Q: What does r2SCAN meta-GGA give for an iridium atom occupying a titanium lattice site (Ir_{Ti}) in rock-salt TiN (remark: not checked against measurements)?
A: The relaxation volume is 2.1 Å³, the slope of the formation energy with tensile biaxial strain in the (001) plane is -61 meV/% and the slope of the formation energy with tensile strain under uniaxial stress along [100] is -25 meV/%.

Task: estimate the LAK on r2SCAN geometries result for Ce-doped SnO2 (P42/mnm, 3.12% of Sn sites substituted, 8.6×10²⁰ cm⁻³) (periodically repeated neutral dopants, lattice constants fixed at the undoped r2SCAN values, no SOC) (remark: not checked against measurements).
Answer: number of free carriers per dopant in the host's bands 0.00

Task: estimate the r2SCAN+rVV10 result for a surface Hf atom (bonded to 6 O, and to F of the adsorbate; 0.9 Å below the adsorbate-free surface's top heavy atom; one of 2 alike) beside reacted hexafluorobutadiene (split into C4F5 (on Hf and O) and F (on Hf)) on clean m-HfO2(-111) (adsorbed at an areal density of 0.76/nm²) (remark: other products may be lower).
Answer: shortest bond length Hf-O 2.10 Å, longest bond length Hf-O 2.34 Å and bond length Hf-F (to the adsorbate) 1.93 Å

Task: estimate the r2SCAN meta-GGA result for a Ga atom (neighbours O at 1.83, 1.84, 1.92 and 1.96 Å; nearest metal Zn at 3.12 Å; 1.78 Å from the defect) at an O vacancy (charge +2; the missing O was bonded to 2 Ga and 1 Zn; nearest metals Ga at 1.8 Å, Ga at 2.0 Å, Zn at 2.3 Å, Zn at 3.0 Å and Zn at 3.7 Å) in amorphous InGaZnO4 of low density (5.24 g/cm³) (remark: not checked against measurements; a learned potential made the glass; includes a lasting rearrangement of the glass; without the cell's charged background, about 0.2 eV higher per unit of positive charge; with the core hole its sign may differ).
Answer: initial-state Ga 1s binding-energy shift (relative to its element's mean in the defect-free film) 0.41 eV and initial-state Ga 1s binding-energy shift (relative to the same atom without the defect) 0.39 eV

Task: estimate the PBEsol + Landauer transport result for cobalt on the Ru sublattice at the Σ3 (111)[1-10] symmetric tilt grain boundary in RuAl with the CsCl structure (6.49 at/nm² of solute) (remark: the same calculation in r2SCAN missed its lab check on pure metals' clean boundaries; the functionals differ widely on the added resistance; what a magnetic solute adds depends strongly on the functional; the functionals differ on the solute's moment; may not be converged; its magnetic state is unsure).
Answer: specific resistance added to the clean boundary's -0.54 fΩ m², specific resistance 0.957 fΩ m², mean electron reflection probability 57.0 % and Landauer conductance per area 0.5957 ×10¹⁵ S/m²

Task: estimate the HSE06 hybrid DFT result for an O vacancy (charge +1; the missing O was bonded to 1 Ga and 2 Zn; nearest metals Zn at 1.8 Å, Ga at 1.8 Å, Ga at 2.8 Å, Zn at 2.9 Å and Zn at 3.4 Å) in amorphous In-Ga-Zn oxide (In:Ga:Zn = 1:3:6) (remark: not checked against measurements; a learned potential made the glass; it may ionize in a larger cell).
Answer: energy relative to the mean of the two neighbouring charge states (positive if this form is never stable) 0.87 eV

Task: estimate the ωB97M-V/SMD//B3LYP-D4 with 12 explicit outer waters result for [Zn(C4H5O6)(H2O)4]+ in water (octahedral, singlet, ligand bound by 1 alcohol OH and 1 carboxyl O, protonated at alcohol O, carboxyl O and coordinated alcohol O; ligand, in any protonation state: L-tartrate).
Answer: total intrinsic atomic orbital charge on the outer waters 0.36 e

Q: What does DFT (PBEsol) give for wurtzite GaN doped with 33.3% Sc on the cation sites (zero pressure, one Ga32Sc16N48 SQS) (remark: the same calculation in r2SCAN+rVV10 missed its lab check)?
A: The optical permittivity perpendicular to c is 6.23 and the optical permittivity along c is 6.46.

Q: What does r2SCAN on r2SCAN+rVV10 geometries give for the reaction Si-O + H2O → Si-OH + H-O of one molecule with one Si-O bond in amorphous organosilicate dielectric (SiCOH) with a CH2 bridge fraction of 0.25 (model composition Si32C16O48H32) (at a typical Si–O–Si linkage of 144°, breaking bond 1.63 Å, target Si bonded to 4 O, leaving O to 2 Si) (remark: barely checked against measurements; the glass is a bond-switching model; probably about 0.2 eV too low, to judge by coupled cluster on molecules)?
A: The transition-state energy (relative to the free gas and the empty glass) is 1.63 eV and the activation barrier (from the molecule's lowest state beside the bond) is 1.92 eV.

Task: estimate the HSE06 on r2SCAN+rVV10 geometries result for perovskite SrTiO3 with 1 C for Ti in 4 formula units (stress-free, space group P1) (remark: not checked against measurements).
Answer: calculated band gap 3.84 eV

Q: What does r2SCAN meta-GGA give for Al on Zr's site next to C on O's site in HfZrO4 (space group Pc) (polar orthorhombic phase, Hf and Zr in alternate (001) planes, charge +3, on the O site with 2 Zr at 2.04 to 2.16 Å and 1 Hf at 2.13 Å) (remark: such values missed their lab check)?
A: The initial-state O 1s binding-energy shift from the perfect crystal (one atom 3.4 Å from the defect's centre) is 0.48 eV, the initial-state O 1s binding-energy shift from the perfect crystal (mean over 2 atoms 3.6 Å from the defect's centre) is 0.56 eV, the initial-state O 1s binding-energy shift from the perfect crystal (one atom 3.8 Å from the defect's centre) is 0.77 eV, the initial-state O 1s binding-energy shift from the perfect crystal (one atom 3.9 Å from the defect's centre) is 0.39 eV and the initial-state O 1s binding-energy shift from the perfect crystal (one atom 5.4 Å from the defect's centre) is 0.60 eV.

Q: What does r2SCAN+rVV10 give for the band of the scissor of CH2 bonded to C and N (mixed with the antisymmetric deformation of CH3 bonded to N; antisymmetric deformation of CH3 bonded to C; 2 modes per cell) at the reacting site after the step N-H* + Hf(NEtMe)4 → N-Hf(NEtMe)3* + HNEtMe on α-cristobalite SiO2(101) with 4.9 NH2 per nm² (1.6 nm² cell) (remark: not checked against measurements; one of several forms of this termination; the product may have lower forms)?
A: The infrared intensity (per cell, field normal to the surface) is 3.0 km/mol.

Q: What does PBE0-D3(BJ)//ωB97X-D3(BJ) give for the gas-phase ion-pair dissociation e⁻ + SnClI3 → SnI3⁺ + Cl⁻ + e⁻ (remark: not checked against measurements)?
A: The thermochemical threshold energy at 0 K is 7.51 eV.

Task: estimate the transition-state theory on HSE06-D3(BJ)//r2SCAN+rVV10 with a ωB97M-V cluster correction result for the etch step F2(g) → F (on its neighbour Si and a further Si) + F (on its neighbour Si), with the surface's Si-Si parted (the first reaction of F2 near the Ge-Si dimer bond of (*Si)2(*SiF)GeF) on (100)-(2×1) Si0.5Ge0.5 with one F on each dimer atom (one Ge at the site coordinated before the step to F at 1.74 Å and Si at 2.40, 2.41 and 2.46 Å, 1.22 nm² simulation cell) (remark: r2SCAN+rVV10 missed its lab check on barriers; another bond may react more easily; one random arrangement of the alloy; the saddle may be that of another motion).
Answer: log10 of the rate of crossing the barrier in s⁻¹ (from the gas at 1 Torr, per free site, 25 °C) 2.3, log10 of the rate of crossing the barrier in s⁻¹ (from the gas at 1 Torr, per free site, 250 °C) 2.8 and log10 of the rate of crossing the barrier in s⁻¹ (from the gas at 1 Torr, per free site, 600 °C) 3.2

Task: estimate the binary-encounter-Bethe (BEB) theory on Hartree-Fock orbitals with an ωB97M-V threshold result for gaseous MoO2MeCl (name: chloro(methyl)dioxomolybdenum) (remark: not checked against measurements; Hartree-Fock's electronic state may differ from DFT's).
Answer: peak total electron-impact ionization cross section 11.6 Å² and electron energy at the peak of the ionization cross section 86 eV

Q: What does r2SCAN meta-GGA give for an H atom (neighbours Ga at 1.56 Å (which has 2 O); nearest O at 2.41 and 2.59 Å) at an O vacancy holding one H (charge 0; as H on metal; the missing O was bonded to 3 Ga; nearest metals Ga at 1.1 Å, Ga at 1.8 Å, Ga at 3.0 Å, Ga at 3.5 Å and Ga at 3.7 Å) in Ga2O3 with an amorphous structure (remark: a learned potential made the glass; this form is never the stable one in HSE06)?
A: The net s spin on the atom (in its PAW sphere) is 0.081 electrons.

Q: What does DFT (PBEsol) give for a free-standing 0.78 nm thick (100) film of Pt (space group Fm-3m) (4 atomic layers, 300 K, current along [011]) (remark: not checked against measurements)?
A: The ballistic conductance per width is 16.1 G₀/nm, the ballistic conductance per cross-sectional area is 1.60 ×10¹⁵ S/m², the ratio to the bulk's ballistic conductance per area is 0.746 and the ratio to the bulk's conductivity (at the same constant relaxation time) is 0.516.

Q: What does RPBE give for interstitial O at the (8 -9 1 5)/(4 -3 -1 -15) asymmetric grain boundary (86°) of hcp Ru (number 11 of 143 candidate sites, most stable first, ranked by a machine-learned force field, solute areal density 0.97 nm⁻²) (remark: not checked against measurements)?
A: The segregation energy from its most stable site in bulk Ru (negative if bound) is -1.71 eV.

Q: What does HSE06 hybrid DFT give for interstitial S inside the layer in free-standing monolayer MoS2 (2H) under 2% biaxial tension (remark: the same atoms are lower as another defect; such values missed their lab check)?
A: The transition level above valence band (+2/+1) is -0.14 eV, the transition level below conduction band (+2/+1) is 1.89 eV, the transition level relative to the vacuum level (+2/+1) is -6.42 eV, the transition level above valence band (+1/0) is 0.47 eV, the transition level below conduction band (+1/0) is 1.28 eV and the transition level relative to the vacuum level (+1/0) is -5.81 eV.

Task: estimate the r2SCAN meta-GGA result for an unsupported nanowire of diameter 1.22 nm with its axis along [111], made of cubic Ir (space group Fm-3m, cubic) (55 atoms per period) (remark: this method missed its lab check on elements' work functions).
Answer: work function 4.94 eV

Task: estimate the r2SCAN+rVV10 on rev-vdW-DF2 geometries result for an ordered monolayer of the sulfonic acid C12H26O3S (R-SO3H → RSO3* + ½ H2, R = dodecyl) on pristine Cu(111) (grafting density 3.64 molecules/nm², 1 per simulation cell) (remark: this kind of calculation missed its lab check; such changes were mostly too negative).
Answer: change in work function on coating -0.39 eV

Q: What does HSE06 hybrid DFT give for the oxygen vacancy complexed with NH in the vicinity of the SiO2/InGaZnO4 interface (both amorphous, model 2) (3.2 Å into the a-InGaZnO4 from interface 1) (remark: one site in one model; the passivant doesn't stay bonded at the defect)?
A: The net spin moment (charge state +2) is 0.00 μB.

Q: What does r2SCAN on r2SCAN+rVV10 geometries give for one CO2 molecule in hydrogenated amorphous Si network (H12Si108) in which 10% of the atoms are H (lowest-energy site in one cell, centered 2.16 Å from the nearest atom of the pristine glass, shortest contact C–H 2.29 Å) (remark: not checked against measurements; a learned potential made the glass; for the intact gas, which may also react with the glass)?
A: The solution energy (from the free gas, negative if bound) is 0.20 eV.

Q: What does B2GP-PLYP-D3(BJ)//ωB97X-D3(BJ) give for the gas-phase dissociation GaMe2(SiCl3) → GaMe2 + SiCl3 (remark: not checked against measurements)?
A: The bond dissociation energy at 0 K is 3.14 eV.

Task: estimate the ωB97M-V//ωB97X-D3(BJ) result for the gas-phase bond fission of SiHI yielding SiH + I (remark: not checked against measurements).
Answer: bond dissociation energy at 0 K 2.98 eV

Task: estimate the ωB97M-V/SMD//B3LYP-D4 result for the third transition state in the aqueous cleavage of the Hf-O bond of Hf(OH)2F-OHf(OH)3 (a cluster model of HfO2) by H2O2 (keeping its O-O bond) (3 further explicit waters, etchant at 1 mol/L, a path on which the metal first binds the new group; at this point: 2 H transfers).
Answer: Hf-O Wiberg bond order (bond to the leaving group) 0.31, intrinsic atomic orbital charge on the central Hf 1.81 e and intrinsic atomic orbital charge on the leaving O -0.76 e

Task: estimate the CCSD(T)//ωB97X-D3(BJ) result for the gas-phase dissociative electron attachment e⁻ + ZrO → Zr + O⁻ (remark: not checked against measurements; some of this molecule's thresholds have a large triples correction; a ground state's spin is unsure; an atom's spin-orbit lowering may be too small).
Answer: thermochemical threshold energy at 0 K 6.44 eV

Q: What does ωB97M-V//ωB97X-D3(BJ) give for the reactant complex (RC) for the abstraction YCl3(g) + H(g) → YCl2(g) + HCl(g) (spin multiplicity 2) (remark: not checked against measurements)?
A: The enthalpy at 298 K relative to the separated reactants is -9.9 kJ/mol.

Task: estimate the optB88-vdW//r2SCAN+rVV10 result for an inhibitor layer of HCOOH (bound by HCOOH → CHO2* + ½ H2) on bare Mo(110) surface (in-plane cell area 1.54 nm²) (remark: r2SCAN+rVV10 missed its lab check on layers' densities and losses).
Answer: reaction energy per added molecule (from 5.2 to 6.5 per nm²) -2.20 eV

Task: estimate the r2SCAN meta-GGA result for the (211) surface of BaF2 (space group Fm-3m) (fluorite-type structure, 16.4 Å slab, relaxed in the 1×1 cell, cut between atomic planes 1.26 Å apart, with Ba and F outermost on both sides, for the outermost F atom).
Answer: outward displacement from the bulk site 1.02 Å, lateral displacement from the bulk site 3.04 Å, Bader charge -0.86 e and shortest F-Ba distance 2.509 Å

Task: estimate the RPBE//rev-vdW-DF2 result for the reaction NO* → N* + O* on Ru/Si-terminated CsCl-type RuSi(110).
Answer: activation barrier from the adsorbed reactant 1.09 eV

Q: What does r2SCAN meta-GGA give for cubic Si (space group Fd-3m, cubic) (pulled along [111] under a steady isostatic pressure of 8 GPa, otherwise free to deform, stress and strain zeroed after pressurization)?
A: The strain enthalpy (at 1% tensile strain) is 1.3 meV/atom, the strain enthalpy (at 2.5% tensile strain) is 7.7 meV/atom, the strain enthalpy (at 5% tensile strain) is 30.4 meV/atom, the strain enthalpy (at 7.5% tensile strain) is 67.1 meV/atom, the strain enthalpy (at 10% tensile strain) is 116.7 meV/atom and the strain enthalpy (at 12.5% tensile strain) is 177.4 meV/atom.